Calculated properties

r2SCAN+D3(BJ) run on CsTiTe2(001) slab (space group C2/c), film thickness 5.9 Å (remark: doubtful: it includes the strain energy of another functional's geometry) finished: surface energy γ = 0.57 J m-2
HSE06 run on InAl3PAs3 (space group R3m), (11-20) surface, 4.1 Å film finished: calculated minimum direct band gap = 2.813 eV